DFT results

Formula, System, Method, Remark, Result
C₂H₆* dissociation to 2 CH₃* on Mo(321), -, harmonic transition-state theory on optB88-vdW//rev-vdW-DF2, the same calculation in rev-vdW-DF2 missed its lab check on barriers, "log10(k1/s⁻¹), forward step, T = 200 °C -3.3; log10(k1/s⁻¹), forward step, T = 300 °C -0.6; log10(k1/s⁻¹), forward step, T = 400 °C 1.4; 300 °C reverse rate constant per site at unit coverages, log10(k/s⁻¹) -10.3; log10 of the reaction probability per incident gas molecule at 300 °C -12.0"
surface reaction CoO(CH₂CHCH₂)_ads → Co(CH₂CHCH₂)_ads + O_ads on single-crystal Co(0001), -, harmonic transition-state theory on RPBE//rev-vdW-DF2, -, "log10(k1/s⁻¹), forward step, T = 200 °C 8.1; log10(k1/s⁻¹), forward step, T = 300 °C 8.9; log10(k1/s⁻¹), forward step, T = 400 °C 9.5; 300 °C reverse rate constant per site at unit coverages, log10(k/s⁻¹) 10.4"
"SiI(ads) → I(ads) + Si(ads) on PtSi(011) (Si termination, cell axes b < a < c)", -, harmonic transition-state theory on r2SCAN+rVV10//rev-vdW-DF2, the same calculation in rev-vdW-DF2 missed its lab check on barriers, "log10(k1/s⁻¹), forward step, T = 200 °C 11.4; log10(k1/s⁻¹), forward step, T = 300 °C 11.6; log10(k1/s⁻¹), forward step, T = 400 °C 11.7; 300 °C reverse rate constant per site at unit coverages, log10(k/s⁻¹) 7.3"
reaction Si(CH3)3(OC(CF3)(CHC(CF3)(O)))* → hfac* + Si(CH3)3* on Ir(111), hfac: hexafluoroacetylacetonate, harmonic transition-state theory on rev-vdW-DF2, this method missed its lab check on barriers, "log10(k1/s⁻¹), forward step, T = 200 °C 0.3; log10(k1/s⁻¹), forward step, T = 300 °C 2.5; log10(k1/s⁻¹), forward step, T = 400 °C 4.0; 300 °C reverse rate constant per site at unit coverages, log10(k/s⁻¹) 1.9; log10 of the reaction probability per incident gas molecule at 300 °C -0.5"
Ru(acac)2* → Ru(acac)* + acac* on Ru(101̄5), acac: acetylacetonate, harmonic transition-state theory on RPBE//rev-vdW-DF2, "the barrier may be too low, as DFT didn't follow the whole path", "log10(k1/s⁻¹), forward step, T = 200 °C 10.3; log10(k1/s⁻¹), forward step, T = 300 °C 10.7; log10(k1/s⁻¹), forward step, T = 400 °C 10.9; 300 °C reverse rate constant per site at unit coverages, log10(k/s⁻¹) 4.1"
"loss of one O atom from adsorbed HCO to the surface, forming CH* and O*, on Al-terminated CuAl₂(001) (θ phase)", -, harmonic transition-state theory on r2SCAN+rVV10//rev-vdW-DF2, the same calculation in rev-vdW-DF2 missed its lab check on barriers, "log10(k1/s⁻¹), forward step, T = 200 °C 6.0; log10(k1/s⁻¹), forward step, T = 300 °C 7.2; log10(k1/s⁻¹), forward step, T = 400 °C 8.1; 300 °C reverse rate constant per site at unit coverages, log10(k/s⁻¹) -11.6"
the reaction Ru(cyclo[CH2CHCHCHCHCH])(C6H6)* → Ru(C6H6)* + cyclo[CH2CHCHCHCHCH]* on Ru/Si-terminated CsCl-type RuSi(110), -, harmonic transition-state theory on r2SCAN+rVV10//rev-vdW-DF2, the same calculation in rev-vdW-DF2 missed its lab check on barriers, "log10(k1/s⁻¹), forward step, T = 200 °C 3.1; log10(k1/s⁻¹), forward step, T = 300 °C 5.1; log10(k1/s⁻¹), forward step, T = 400 °C 6.5; 300 °C reverse rate constant per site at unit coverages, log10(k/s⁻¹) -8.2"
the reaction Al(CH3)2Br* → Al(CH3)Br* + CH3* on Al-terminated γ-TiAl(110), -, harmonic transition-state theory on rev-vdW-DF2, this method missed its lab check on barriers; the saddle has no imaginary mode on a rigid slab, "log10(k1/s⁻¹), forward step, T = 200 °C 12.4; log10(k1/s⁻¹), forward step, T = 300 °C 12.4; log10(k1/s⁻¹), forward step, T = 400 °C 12.4; 300 °C reverse rate constant per site at unit coverages, log10(k/s⁻¹) 11.2; log10 of the reaction probability per incident gas molecule at 300 °C 0.0"
the reaction CH3CNC* + O* → CH2CNC* + OH* on Rh(111), -, harmonic transition-state theory on optB88-vdW//rev-vdW-DF2, the same calculation in rev-vdW-DF2 missed its lab check on barriers, "log10 of the forward rate constant in s⁻¹ at 200 °C, per site at unit coverages 1.2; log10 of the forward rate constant in s⁻¹ at 300 °C, per site at unit coverages 3.1; log10 of the forward rate constant in s⁻¹ at 400 °C, per site at unit coverages 4.4; 300 °C reverse rate constant per site at unit coverages, log10(k/s⁻¹) 6.8"
"SiHBr₂(ads) → SiHBr(ads) + Br(ads) on C54-TiSi₂(131) (Si/Ti termination, a < b < c)", -, harmonic transition-state theory on rev-vdW-DF2, this method missed its lab check on barriers, "log10(k1/s⁻¹), forward step, T = 200 °C 12.3; log10(k1/s⁻¹), forward step, T = 300 °C 12.4; log10(k1/s⁻¹), forward step, T = 400 °C 12.5; 300 °C reverse rate constant per site at unit coverages, log10(k/s⁻¹) 5.5"
the reaction SiH2N(C(CH3)(NCH3))(CH3)* → SiHN(C(CH3)(NCH3))(CH3)* + H* on Si-terminated CoSi2(111), -, harmonic transition-state theory on RPBE//rev-vdW-DF2, -, "log10(k1/s⁻¹), forward step, T = 200 °C 7.9; log10(k1/s⁻¹), forward step, T = 300 °C 8.7; log10(k1/s⁻¹), forward step, T = 400 °C 9.2; 300 °C reverse rate constant per site at unit coverages, log10(k/s⁻¹) 7.8"
CHC* → C2* + H* on N/Ti-terminated TiN(100), -, harmonic transition-state theory on r2SCAN+rVV10//rev-vdW-DF2, the same calculation in rev-vdW-DF2 missed its lab check on barriers, "log10(k1/s⁻¹), forward step, T = 200 °C -8.5; log10(k1/s⁻¹), forward step, T = 300 °C -4.9; log10(k1/s⁻¹), forward step, T = 400 °C -2.4; 300 °C reverse rate constant per site at unit coverages, log10(k/s⁻¹) 7.1"
the reaction SiH2OH* → SiH2* + OH* on Si-terminated hexagonal MoSi2(10-11), -, harmonic transition-state theory on optB88-vdW//rev-vdW-DF2, the same calculation in rev-vdW-DF2 missed its lab check on barriers; the surface itself rearranges, "log10(k1/s⁻¹), forward step, T = 200 °C 12.2; log10(k1/s⁻¹), forward step, T = 300 °C 12.4; log10(k1/s⁻¹), forward step, T = 400 °C 12.6"
the reaction CH3C(CH)O* → CH3C(C)O* + H* on Ni(111), -, harmonic transition-state theory on r2SCAN+rVV10//rev-vdW-DF2, the same calculation in rev-vdW-DF2 missed its lab check on barriers, "log10(k1/s⁻¹), forward step, T = 200 °C 6.6; log10(k1/s⁻¹), forward step, T = 300 °C 7.8; log10(k1/s⁻¹), forward step, T = 400 °C 8.6; 300 °C reverse rate constant per site at unit coverages, log10(k/s⁻¹) 8.3"
the reaction Hf(HN(CH3)2)N* → HfN* + HN(CH3)2* on Hf/N-terminated HfN(100), -, harmonic transition-state theory on RPBE//rev-vdW-DF2, the program warned about an electronic state, "log10(k1/s⁻¹), forward step, T = 200 °C 0.9; log10(k1/s⁻¹), forward step, T = 300 °C 2.9; log10(k1/s⁻¹), forward step, T = 400 °C 4.3; 300 °C reverse rate constant per site at unit coverages, log10(k/s⁻¹) 7.6"